| compound | space group | functional | shortest distance from Sb to its first shell of neighbours [Å] | longest distance from Sb to its first shell of neighbours [Å] |
|---|---|---|---|---|
| SnGeSb4Te8 | P2/m | rev-vdW-DF2 | 3.018 | 3.242 |